Formula & Symmetry & Theory & Result \\
\hline
UH4C8O6 & P-1 & r²SCAN+rVV10 shifted to the HSE06 gap & lowest photon energy with direct absorption coefficient α$_{dir}$ ≥ 1 μm⁻¹ 3.72 eV; calculated absorption threshold measured from the band-gap energy 0.46 eV; lowest photon energy with direct absorption coefficient α$_{dir}$ ≥ 10 μm⁻¹ 3.87 eV; direct contribution to the absorption coefficient at 589 nm 0.00 per μm; ideal solar cell efficiency for a 0.5 μm thick absorber with direct absorption only 1.2 % \\
K$_3$EuF$_7$ & Cm & r²SCAN & local magnetic moment on Eu 5.46 μB \\
AgCrP$_2$S$_6$ (silver chromium thiophosphate) & P2/c & r²SCAN+rVV10 shifted to the HSE06 gap & refractive index n for 589 nm light polarised nearly normal to the b–c plane 2.57; refractive index at 589 nm for light polarized along b 3.26; 589 nm refractive index for polarization 3° off the c-axis 3.32 \\
Na$_3$LiHf$_2$O$_6$ & C2/m & r²SCAN & number of 5d electrons per hafnium atom in filled states 1.8; occupied Hf 5d band center relative to the valence band maximum -2.58 eV; number of 2p electrons per oxygen atom in filled states 5.1; occupied O 2p band center relative to the valence band maximum -1.52 eV \\
TlThSe2Cl & P21/m & r²SCAN+rVV10 & main component V$_{zz}$ of the EFG tensor at Tl -2.78 ×10²¹ V/m²; η of the EFG at Tl 0.63; main component V$_{zz}$ of the EFG tensor at Th 11.9 ×10²¹ V/m²; η of the EFG at Th 0.17; size of the Th NMR quadrupolar coupling C$_Q$ 893 MHz; highest Th NQR frequency 266 MHz \\
La$_2$Zn$_3$Si$_6$ & Cmcm & r²SCAN & mean Bader basin volume V$_{Bader}$ of La 21.6 Å^3; mean Bader basin volume V$_{Bader}$ of Zn 15.0 Å^3; mean Bader basin volume V$_{Bader}$ of Si 20.6 Å^3 \\
ZrVTe$_4$ & P2/m & r²SCAN+rVV10 & total DOS at the Fermi energy calculated with SOC 0.36 per eV per atom \\
CsNaCeF6 & P-31c & HSE06 & calculated E$_g$ (direct) 5.48 eV; bandgap calculated with spin–orbit coupling (SOC) 5.34 eV; calculated lowest direct bandgap including spin-orbit interaction 5.34 eV \\
MgMnPt2 & Cmmm & r²SCAN & magnetic moment per atom 0.00 μB per atom \\
Pd$_6$GaGe & P4/mmm & r²SCAN & size of the Ge NMR quadrupolar coupling C$_Q$ 0.547 MHz; highest Ge NQR frequency 0.091 MHz \\
HfAu$_6$Al & C2/m & r²SCAN & C$_{abs}$/V of a small sphere in water (400–700 nm) 15 μm²/μm³; C$_{abs}$/V of a small sphere in water (700–1350 nm) 3.0 μm²/μm³ \\
LaRh2GaSn & P4/nmm & r²SCAN & C$_{abs}$/V of a small sphere in water (400–700 nm) 19 μm²/μm³; C$_{abs}$/V of a small sphere in water (700–1350 nm) 7.3 μm²/μm³ \\